rock-salt MgO, (111) film at -1% biaxial strain, space group R-3m, pseudocubic axes a ≤ b ≤ c, single domain at 0 K and fixed strain by DFT (LDA) (remark: not checked against measurements; r2SCAN+rVV10 misses the rise in permittivity seen in real (Be,Mg)O films) -> mean static permittivity 9.00, static permittivity normal to the film 9.02, static permittivity along a 9.00, static permittivity along b 9.00, static permittivity along c 9.00
(111)-oriented SrTiO3/CaTiO3 perovskite superlattice, 3 and 1 cation planes in turn, stress-free, space group P1, pseudocubic axes a ≤ b ≤ c, single domain at 0 K and fixed strain by r2SCAN+rVV10 with PBEsol's Born charges and ε∞ (remark: this method missed its lab check; functionals disagree over twofold along one direction; functionals disagree on how polar it is; the cell is polar, so this may be a frozen ferroelectric's response; omits the quantum motion that keeps real SrTiO3 non-polar) -> mean static permittivity 175, static permittivity normal to the layers 130, static permittivity along a 172, static permittivity along b 165, static permittivity along c 187
Ba-doped m-ZrO2 (P21/c), 3.12 cat% Ba, with 1.56% compensating O vacancies, epitaxially strained to the (111) plane of the polar phase at +3% biaxial strain, in its own lowest-energy orientation, single Zr31BaO63 SQS by DFT (r2SCAN) (remark: not checked against measurements) -> mean static permittivity (at fixed strain) 22.1, static permittivity normal to the film (at fixed strain, with its long axis at about 55° to the film's normal, its twofold axis at about 55° to the film's normal and the normal within its obtuse angle) 22.6, mean optical permittivity 4.94, lowest principal static permittivity (at fixed strain) 18.1, middle principal static permittivity (at fixed strain) 23.2, highest principal static permittivity (at fixed strain) 25.1
monoclinic HfO2 (P21/c), +2% biaxial strain relative to the polar phase's (111) plane, lowest-energy orientation for this phase by DFT (LDA) (remark: not checked against measurements) -> mean static permittivity (at fixed strain) 18.5, static permittivity normal to the film (at fixed strain, with its long axis at about 55° to the film's normal, its twofold axis at about 55° to the film's normal and the normal within its obtuse angle) 19.2, mean optical permittivity 5.14, lowest principal static permittivity (at fixed strain) 15.3, middle principal static permittivity (at fixed strain) 19.6, highest principal static permittivity (at fixed strain) 20.5
polar orthorhombic (Pca21) Hf0.5Zr0.5O2 with Er on 6.25% of the cation sites and compensating vacancies on 1.56% of the O sites, (111) film at +2% biaxial strain, one quasi-random Hf15Zr15Er2O63 cell by DFT (LDA) (remark: not checked against measurements) -> mean static permittivity (at fixed strain) 25.9, static permittivity normal to the film (at fixed strain) 24.9, mean optical permittivity 5.24, static permittivity along the long axis a (at fixed strain) 21.4, static permittivity along b (at fixed strain) 27.2, static permittivity along the polar axis c (at fixed strain) 29.0
La-doped m-Hf0.5Zr0.5O2 (P21/c), 12.5 cat% La, with 3.12% compensating O vacancies, zero stress, one Hf14Zr14La4O62 special quasirandom structure (SQS) by r2SCAN+rVV10 -> mean static permittivity (at fixed strain) 19.7, lowest principal static permittivity (at fixed strain) 17.0, middle principal static permittivity (at fixed strain) 20.2, highest principal static permittivity (at fixed strain) 21.8
Gd+Ta co-substituted ZrO2 with the tetragonal P42/nmc structure (cation-site fractions: 3.12% Gd, 3.12% Ta), zero stress, one Zr30GdTaO64 special quasirandom structure (SQS) by r2SCAN+rVV10 (remark: this method missed its lab check; functionals disagree widely) -> mean static permittivity (at fixed strain) 57.7, lowest principal static permittivity (at fixed strain) 19.5, middle principal static permittivity (at fixed strain) 70.9, highest principal static permittivity (at fixed strain) 82.6
Ta/N co-substituted polar orthorhombic Hf0.5Zr0.5O2, Ta at 6.25% of the cation sublattice and N at 3.12% of the anion sublattice, zero stress, one Hf15Zr15Ta2O62N2 special quasirandom structure (SQS) by r2SCAN+rVV10 -> mean static permittivity (at fixed strain) 23.6, static permittivity along the long axis a (at fixed strain) 20.6, static permittivity along b (at fixed strain) 25.4, static permittivity along the polar axis c (at fixed strain) 24.7
(Ga, Ta) co-doped monoclinic ZrO2 (P21/c) with 3.12% Ga and 3.12% Ta on the cation sites, zero stress, one Zr30GaTaO64 special quasirandom structure (SQS) by hybrid DFT (HSE06) -> mean static permittivity (at fixed strain) 19.6, lowest principal static permittivity (at fixed strain) 16.6, middle principal static permittivity (at fixed strain) 20.3, highest principal static permittivity (at fixed strain) 22.0
Hf-site co-substituted SrHfO3 perovskite (1 Y + 1 Nb, 8-f.u. cell), lowest arrangement found, stress-free, space group P-1, pseudocubic axes a ≤ b ≤ c, single domain at 0 K and fixed strain by r2SCAN+rVV10 with PBEsol's Born charges and ε∞ (remark: this method missed its lab check) -> mean static permittivity 38.9, static permittivity along a 45.3, static permittivity along b 41.8, static permittivity along c 29.5
Y,Ge-codoped polar orthorhombic (Pca2_1) Hf0.5Zr0.5O2 with Y on 6.25% and Ge on 3.12% of the cation sites and compensating vacancies on 1.56% of the O sites, zero stress, one Zr15Hf14Y2GeO63 special quasirandom structure (SQS) by DFT (LDA) -> mean static permittivity (at fixed strain) 24.5, static permittivity along the long axis a (at fixed strain) 20.8, static permittivity along b (at fixed strain) 25.6, static permittivity along the polar axis c (at fixed strain) 27.0
Sr2HfO4 in the Ruddlesden-Popper structure, (001) film at -2% biaxial strain, space group Pbca, the ideal Ruddlesden-Popper cell's axes a ≤ b, single domain at 0 K and fixed strain by r2SCAN+rVV10 with PBEsol's Born charges and ε∞ (remark: not checked against measurements) -> mean static permittivity 23.7, static permittivity normal to the film 13.8, static permittivity along a 28.7, static permittivity along b 28.7, static permittivity along c 13.8
tetragonal P42/nmc Hf0.5Zr0.5O2 with Si substituting 6.25% of the cations, epitaxially strained to the (001) plane of the polar phase at -2% biaxial strain, in its own lowest-energy orientation, single Hf15Zr15Si2O64 SQS by DFT (LDA) (remark: the same calculation in r2SCAN+rVV10 missed its lab check; the tetragonal cell is distorted, and is tetragonal only on average) -> mean static permittivity (at fixed strain) 26.0, static permittivity normal to the film (at fixed strain, with its fourfold axis along the film's normal) 20.2, lowest principal static permittivity (at fixed strain) 19.6, middle principal static permittivity (at fixed strain) 26.7, highest principal static permittivity (at fixed strain) 31.6
t-ZrO2:Ca (P42/nmc) with 6.25% Ca on the cation sublattice and 3.12% charge-compensating V_O on the O sublattice, zero stress, one Zr30Ca2O62 special quasirandom structure (SQS) by hybrid DFT (HSE06) (remark: the same calculation in r2SCAN+rVV10 missed its lab check; the tetragonal cell is distorted, and is tetragonal only on average; the cell is held, and may deform if free; functionals disagree widely) -> mean static permittivity (at fixed strain) 33.5, lowest principal static permittivity (at fixed strain) 25.2, middle principal static permittivity (at fixed strain) 34.5, highest principal static permittivity (at fixed strain) 40.8
Sr3Ti2O7 in the Ruddlesden-Popper structure, (001) film at -2% biaxial strain, space group Ccce, the ideal Ruddlesden-Popper cell's axes a ≤ b, single domain at 0 K and fixed strain by DFT (LDA) (remark: the same calculation in r2SCAN+rVV10 missed its lab check) -> mean static permittivity 53.0, static permittivity normal to the film 31.8, static permittivity along a 63.5, static permittivity along b 63.5, static permittivity along c 31.8
monoclinic HfO2, space group P21/c, with Te substituted on 12.5% of the cation sublattice, zero stress, one Hf28Te4O64 special quasirandom structure (SQS) by DFT (PBEsol) -> mean static permittivity (at fixed strain) 22.0, lowest principal static permittivity (at fixed strain) 19.0, middle principal static permittivity (at fixed strain) 22.6, highest principal static permittivity (at fixed strain) 24.5